Calculated properties

crystal	symmetry	system	method	remark	result
amorphous 5:1:6 indium-gallium-zinc oxide	-	Zn atom (bonded to 5 O; 3.92 Å from the defect) at interstitial H (charge +1; as a hydroxyl; nearest metals Zn at 2.4 Å, Zn at 2.4 Å, In at 2.6 Å, Ga at 2.7 Å and In at 2.9 Å)	LAK on r²SCAN geometries	such values missed their lab check; a learned potential made the glass	electric quadrupole interaction constant C_Q(⁶⁷Zn) -24.2 MHz
ZnF2(110)	-	ligand transfer F* + HCOOH → HCOO* + HF, which hands HCOO to a top Zn atom (originally bonded to 5 F), 1.65 nm² cell	RPBE//r²SCAN+rVV10	not checked against measurements	pre-reaction adsorption energy, negative for a bound state -0.63 eV; ΔE from separated reactants to adsorbed products, prior to desorption 0.06 eV; ΔE_rxn (separated reactants → separated products, lowest-energy surface configuration found) -0.02 eV
CHCHCHCH adsorbed on Hf/N-terminated HfN(100)	-	-	RPBE//rev-vdW-DF2	the same calculation in rev-vdW-DF2 missed its lab check	formation energy relative to CH₄(g) and H₂(g) 5.34 eV
α-GaN	-	Mg–vacancy defect pair (Mg_Ga–V_Ga), total magnetization (μB): 2 for q = +2, 1 for q = +1	HSE06	the same atoms are lower as another defect; the carrier changes its orbital on the way; from an extrapolated curve; such barriers missed their lab check, and real ones can be far lower	Marcus barrier height for electron trapping at the defect with charge +2 1.66 eV; height of the crossing point above the initial-state minimum in the configuration coordinate diagram, hole capture at q = +1 0.02 eV; Marcus activation energy for hole capture by the defect in charge state +1 0.01 eV
amorphous 2:3:1 indium-gallium-zinc oxide	-	O atom (bonded to 1 In and 2 Ga; 3.45 Å from the defect) at an O vacancy (charge 0; the missing O was bonded to 3 In; nearest metals In at 1.4 Å, In at 2.1 Å, In at 2.2 Å, Ga at 3.1 Å and Zn at 3.3 Å)	LAK on r²SCAN geometries	such values missed their lab check; a learned potential made the glass	¹⁷O quadrupolar coupling constant C_Q 3.95 MHz
bare (0001)-oriented β-Si₃N₄ surface	-	Cl atom (bonded to Cl) of intact adsorbed Cl2, at a coverage of 0.67/nm²	r²SCAN ΔSCF on r²SCAN+rVV10 geometries	not checked against measurements; the surface is metastable, as it has a lower form; at best metastable, as a reacted form is lower; less sure, as electrons probably drifted into a level that the hole pulls down	Cl 2p3/2 core-electron binding energy shift (ΔCEBE) relative to Cl bound to Cl in an isolated Cl₂ molecule -3.53 eV; final-state contribution to the Cl 2p3/2 core-level shift relative to Cl bonded to Cl in gas-phase Cl₂ -2.82 eV
reaction Rh(CH2CHCHCH2)(Cp)* + O* → Rh(CH2CHCCH2)(Cp)* + OH* on Rh(111) precovered with 10.2 O per nm²	-	periodic surface cell of 1.57 square nanometres	rev-vdW-DF2	the barrier may be too high, as the path starts above the reactants' lowest state	C-H separation at the saddle point for the dissociating bond 1.45 angstrom; TS H···O distance (bond formation) 1.53 angstrom; TS imaginary mode frequency with a frozen slab (absolute value) 554 cm⁻¹; q_Bader(ads) at the TS -0.15 e; zero-point energy contribution to the forward activation barrier -0.11 eV
formation of cyclo[CCCHCHCH]* and H* from cyclo[CCHCHCHCH]* on the Ir(100) facet	-	-	rev-vdW-DF2	not checked against measurements	ΔE of reaction with adsorbates at infinite separation -0.08 eV
(111)-oriented polar orthorhombic ZrO₂ (space group Pca2_1) between short-circuited (0001)-oriented ruthenium electrodes	-	6 cation planes thick, hcp Ru strained to fit the film, abrupt single-domain model, polarization counted from cubic fluorite, polarized from bottom to top, with one O vacancy just under cation plane 2 from the bottom (by its place in the cubic fluorite), on a site that is threefold in the bulk, one per 46 Å², neutral cell	PBEsol with a finer k-mesh on r²SCAN+rVV10 geometries	not checked against measurements; includes a local reversal of the film's polarization; the defect may be spread over several sites; includes a slide or shear of the stack	defect formation energy of the vacancy (chemical potential from O₂ at 0 K, no correction applied) 4.56 eV
amorphous gallium-zinc oxide (1:2 Ga:Zn)	-	O atom (bonded to 1 Ga and 3 Zn; 3.98 Å from the defect) at interstitial H (charge -1; as a hydroxyl; nearest metals Zn at 2.2 Å, Zn at 2.4 Å, Zn at 2.4 Å, Zn at 2.4 Å and Zn at 2.7 Å)	LAK on r²SCAN geometries	such values missed their lab check; a learned potential made the glass; metals trap two of the electrons, and in HSE06 such forms are almost never as stable as charge +1; includes a lasting rearrangement of the glass	¹⁷O quadrupolar coupling constant C_Q -2.97 MHz
Al(CH3CH(CH2)CH3)Cp adsorbed on Al-terminated D023-ZrAl3(110)	-	-	r²SCAN+rVV10//rev-vdW-DF2	the same calculation in rev-vdW-DF2 missed its lab check; some starts fell apart, so it may be short-lived	E_form (ref. Al(s), CH₄(g), H₂(g)) 8.10 eV
pristine AlN (101̄0) facet	-	O atom (in C12H10Co2O6; bonded to C; 2.8 Å above the adsorbate-free surface's top heavy atom) of reacted dicobalt hexacarbonyl tert-butylacetylene (rearranged), at a coverage of 0.59/nm²	r²SCAN+rVV10	other products may be lower	O-C bond distance 1.14 angstrom
Re	P6₃/mmc, hexagonal	free-standing [0001] NW (diameter 0.74 nm), 13 atoms/cell	r2SCAN	magnetic here, unlike the bulk, perhaps spuriously	average relaxation-induced bond strain with respect to the ideal as-cut geometry -3.2 %; maximum wire width measured from nucleus to nucleus 5.4 angstrom
gaseous GeMeBr2	-	name: dibromo(methyl)germanium	binary-encounter-Bethe (BEB) theory on G0W0 levels//ωB97X-D3(BJ)	not checked against measurements	peak position of the electron-impact ionization cross section 60 eV
uncovered (111) face of gold	-	band of the rock of CH3 bonded to N (mixed with the antisymmetric N-C stretch of CH3 bonded to N; the 4th highest in wavenumber of 4 such; one mode per cell) at the reacting site after the step SiMe3(NMe2) → SiMe3* + NMe2*, slab model with a cell area of 1.2 nm²	PBEsol	such values missed their lab check in r2SCAN+rVV10; the real surface's full reconstruction is left out; the product may have lower forms	harmonic vibrational frequency 997 cm⁻¹
otherwise clean InSb(110)	-	reaction Cl* + H* → HCl(g) (recombinative desorption) at two top atoms that face each other across a trough (In-Cl and Sb-H), 1.80 nm² cell	r²SCAN+rVV10	-	Bader charge of the reacting In atom at the transition state 0.65 e; Bader charge of the reacting Sb atom at the transition state -0.40 e; Bader charge of the reacting H atom at the transition state 0.14 e; Bader charge of the reacting Cl atom at the transition state -0.55 e
Sc diffusion along the (101̄2)[12̄10] symmetric tilt grain boundary in hcp Ru	-	-	RPBE	the same calculation in r2SCAN missed its lab check	migration barrier of the Sc_Ru–V_Ru complex in the [12̄10] direction 2.25 eV; migration barrier of the Sc_Ru–V_Ru complex in the [101̄1̄] direction 3.04 eV
γ-InSe (R3m) doped with Cl on 3.12% of the Se sites (5.3×10²⁰ cm⁻³)	-	bulk layered crystal, ordered array of neutral dopants, site bonded to 3 In in the upper half of its layer (along z), undoped r2SCAN+rVV10 lattice, no SOC	TASK on r²SCAN+rVV10 geometries	not checked against measurements	number of conduction electrons per impurity atom 1
SiH₂I₂ adsorbed on a Co/Si-terminated CoSi(100) slab already carrying 3.2 Me-amd per nm²	-	1.56 nm² cell, Me-amd: N,N'-dimethylacetamidinate	r²SCAN+rVV10//rev-vdW-DF2	the same calculation in rev-vdW-DF2 missed its lab check on clean surfaces; it may split as it lands; an adsorbate has partly split; an adsorbed state may be short-lived; the layer has a lower arrangement that the search missed; the slab's lower magnetic state isn't used; the clean surface's cell may differ in width; it binds differently on the clean surface	change in E_ads with respect to the pristine surface (positive = less strongly bound) 2.11 eV
Ge(OH)₂F-GeH₃ + CH3COOOH reaction (aqueous Ge-Ge oxidation, cluster model of Ge)	-	1 M etchant, +3 explicit H2O, multi-step oxidation	ωB97M-V/C-PCM//B3LYP-D4	this method missed its lab check; probably too high, as this functional overestimates saddles with a long O-O bond; ωB97M-V's barriers for Ge and SiGe are far above those from measured etch rates	Gibbs free energy barrier at 25 °C (largest rise from the reactants or any preceding minimum) 100.8 kJ mol⁻¹; log10 of the per-bond transition state theory rate in s⁻¹ at 25 °C in 1 M etchant -4.9
the aqueous cleavage of the Si-N bond of Si(NHSiH3)2(NH2)-NH2 (a cluster model of silicon nitride) by H2F3⁻	-	3 further explicit waters, etchant at 1 mol/L, associative path	ωB97M-V/C-PCM//B3LYP-D4	this method missed its lab check	Gibbs energy change ΔG for forming the prereaction complex from the separated reactants at 25 °C 19.2 kJ mol⁻¹; Gibbs free energy of the first transition state (Si-F bond formation) relative to the separated reactants at 25 °C 32.6 kJ mol⁻¹; G_rel of the intermediate (adduct, 25 °C, separated reactants as reference) -30.7 kJ mol⁻¹; G_rel(TS2) at 25 °C (Si–N bond rupture, isolated reactants = 0) -8.9 kJ mol⁻¹; ΔG(separated reactants → product complex) at 25 °C -77.2 kJ mol⁻¹
interstitial Ru in amorphous SiBCN containing 8% H	-	charge 0 e, most stable site in each amorphous cell, cell-averaged	HSE06 on r²SCAN geometries	not checked against measurements; the glass is a bond-switching model; the guest binds to a flaw of the glass in some cells; the glass settled further in some cells	dissolution energy with respect to a free Ru atom -4.35 eV
α-quartz SiO2	P3221	F on O's site next to Sn on Si's site, in its lowest form at each charge	HSE06	the supercell may bias an open shell's anisotropy; not checked against measurements	CTL (+1/0) referenced to the valence band edge, cell volume changed hydrostatically by -1.5% 3.739 eV; CTL (+1/0) referenced to the valence band edge, cell volume changed hydrostatically by +1.5% 3.574 eV; Fermi level above EV at which the stable charge state changes between +1 and 0, with -2% biaxial strain in the (001) plane 3.848 eV; Fermi level above EV at which the stable charge state changes between +1 and 0, with +2% biaxial strain in the (001) plane 3.414 eV; (+1/0) charge transition level above the VBM at -1% strain under uniaxial stress along [100], most favorable defect orientation 3.742 eV; (+1/0) charge transition level above the VBM at +1% strain under uniaxial stress along [100], most favorable defect orientation 3.615 eV
gaseous RhFCl	-	name: chlorofluororhodium	binary-encounter-Bethe (BEB) theory on G0W0 levels//ωB97X-D3(BJ)	not checked against measurements	total electron-impact ionization cross section Q_ion(100 eV) 9.82 Å²; total electron-impact ionization cross section Q_ion(200 eV) 8.25 Å²; total electron-impact ionization cross section Q_ion(500 eV) 5.09 Å²; total electron-impact ionization cross section Q_ion(1000 eV) 3.15 Å²